Calculations on In3Se4 (R-3m) with r2SCAN+rVV10 yield a lattice constant a of 3.992 Å and a lattice constant c of 38.34 Å. Experiment gives In3Se4 (R-3m) a = 3.964, c = 39.59 Å (layered rhombohedral). With r2SCAN+D3(BJ), we obtain for NbPtS2TeSe (P1) a volume of 21.8 Å³ per atom. With GGA-PBEsol, we obtain for a (100) slab of strontium peroxide (SrO2) (Immm) (10.5 Å thick) an electron affinity of 1.62 eV. With r²SCAN, we obtain for Pb substituting for In in Zr2InN (P63/mmc) (1 in 8) a lattice constant a of 3.292 Å.